RuO4 adsorbed on a full inhibitor layer of butyltrihydroxysilane (bound by Si(nBu)(OH)3 + H* → SiC4H11O2* + H2O; 2.8 per nm²), less one molecule per cell, on a-SiO₂ (4.1 OH/nm²) (1.45 nm² surface unit cell) was studied in transition-state theory on rev-vdW-DF2//r2SCAN+rVV10 (remark: not checked against measurements; one patch of a glass that a learned potential made; the slab has a lower form; with estimated vibrations), where its Arrhenius E_des for intact molecular desorption at 250 °C equals 0.41 eV, its decadic logarithm of the molecular desorption rate constant in s⁻¹ at 150 °C equals 10.5, its decadic logarithm of the molecular desorption rate constant in s⁻¹ at 250 °C equals 11.5 and its decadic logarithm of the molecular desorption rate constant in s⁻¹ at 350 °C equals 12.1.
MoCl5 adsorbed on a full inhibitor layer of 1-hexene (bound by BuCHCH2 → C6H11* + ½ H2; 3.4 per nm²), less one molecule per cell, on W(110) (clean surface) (1.48 nm² surface unit cell) was studied in transition-state theory on optB88-vdW//r2SCAN+rVV10 (remark: not checked against measurements; with estimated vibrations), where its Arrhenius E_des for intact molecular desorption at 400 °C equals 2.35 eV, its decadic logarithm of the molecular desorption rate constant in s⁻¹ at 250 °C equals -4.0, its decadic logarithm of the molecular desorption rate constant in s⁻¹ at 400 °C equals 1.0 and its decadic logarithm of the molecular desorption rate constant in s⁻¹ at 550 °C equals 4.2.
Within transition-state theory on optB88-vdW//r2SCAN+rVV10, aniline adsorbed on TiN(111) slab with NH groups filling all the positions that would continue the N sublattice (0.93 nm² surface unit cell) (remark: not checked against measurements) is found to have an Arrhenius E_des for intact molecular desorption at 250 °C of 0.55 eV, a decadic logarithm of the molecular desorption rate constant in s⁻¹ at 150 °C of 9.8, a decadic logarithm of the molecular desorption rate constant in s⁻¹ at 250 °C of 11.1, a decadic logarithm of the molecular desorption rate constant in s⁻¹ at 350 °C of 11.9 and a decadic logarithm of the molecular desorption rate constant in s⁻¹ at 450 °C of 12.5.
CF3C2H4SH adsorbed on amorphous Si₃N₄ with 4.3 NH₂ and 4.3 NH per 100 Å² of surface (1.16 nm² surface unit cell) was studied in transition-state theory on ωB97M-V//r2SCAN+rVV10 (remark: not checked against measurements; one patch of a glass that a learned potential made; the slab has a lower form), where its Arrhenius E_des for intact molecular desorption at 250 °C equals 0.68 eV, its decadic logarithm of the molecular desorption rate constant in s⁻¹ at 150 °C equals 9.5, its decadic logarithm of the molecular desorption rate constant in s⁻¹ at 250 °C equals 11.0, its decadic logarithm of the molecular desorption rate constant in s⁻¹ at 350 °C equals 12.1 and its decadic logarithm of the molecular desorption rate constant in s⁻¹ at 450 °C equals 12.8.
Within transition-state theory on r2SCAN+rVV10, tetrakis(ethylmethylamido)hafnium adsorbed on a full inhibitor layer of (dimethylamino)trimethylsilane (bound by SiMe3(NMe2) → SiC5H14N* + ½ H2; 1.9 per nm²), less one molecule per cell, on bare Ru(0001) (1.57 nm² cell) (remark: not checked against measurements; the inhibitors move aside, over an unknown barrier; with estimated vibrations) is found to have an Arrhenius E_des for intact molecular desorption at 250 °C of 2.94 eV, a log10 of the frequency factor for molecular desorption in s⁻¹ at 250 °C of 23.8, a decadic logarithm of the molecular desorption rate constant in s⁻¹ at 150 °C of -11.2, a decadic logarithm of the molecular desorption rate constant in s⁻¹ at 250 °C of -4.5 and a decadic logarithm of the molecular desorption rate constant in s⁻¹ at 350 °C of 0.0.
Phenylphosphonic acid adsorbed on amorphous HfO2 with 6.7 OH per nm² (1.19 nm² cell) was studied in transition-state theory on r2SCAN+rVV10 (remark: not checked against measurements; one patch of a glass that a learned potential made), where its Arrhenius E_des for intact molecular desorption at 250 °C equals 2.09 eV, its log10 of the frequency factor for molecular desorption in s⁻¹ at 250 °C equals 20.1, its decadic logarithm of the molecular desorption rate constant in s⁻¹ at 150 °C equals -4.7, its decadic logarithm of the molecular desorption rate constant in s⁻¹ at 250 °C equals 0.0, its decadic logarithm of the molecular desorption rate constant in s⁻¹ at 350 °C equals 3.2 and its decadic logarithm of the molecular desorption rate constant in s⁻¹ at 450 °C equals 5.6.
2,2,6,6-tetramethyl-3,5-heptanedione (enol) adsorbed on amorphous Al2O3 with 7.2 OH per nm² (2.22 nm² cell) was studied in transition-state theory on r2SCAN+rVV10 (remark: not checked against measurements; one patch of a glass that a learned potential made; the slab has a lower form), where its Arrhenius E_des for intact molecular desorption at 250 °C equals 1.34 eV, its log10 of the frequency factor for molecular desorption in s⁻¹ at 250 °C equals 18.8, its decadic logarithm of the molecular desorption rate constant in s⁻¹ at 150 °C equals 2.8, its decadic logarithm of the molecular desorption rate constant in s⁻¹ at 250 °C equals 5.9, its decadic logarithm of the molecular desorption rate constant in s⁻¹ at 350 °C equals 7.9 and its decadic logarithm of the molecular desorption rate constant in s⁻¹ at 450 °C equals 9.4.
MoO2Cl2 adsorbed on a full inhibitor layer of trimethylamine (bound by NMe3 → C3H8N* + ½ H2; 3.3 per nm²) on bare Mo(110) (1.54 nm² cell) was studied in transition-state theory on rev-vdW-DF2//r2SCAN+rVV10 (remark: not checked against measurements; with estimated vibrations), where its Arrhenius E_des for intact molecular desorption at 400 °C equals 4.14 eV, its decadic logarithm of the molecular desorption rate constant in s⁻¹ at 250 °C equals -21.8, its decadic logarithm of the molecular desorption rate constant in s⁻¹ at 400 °C equals -12.9 and its decadic logarithm of the molecular desorption rate constant in s⁻¹ at 550 °C equals -7.2.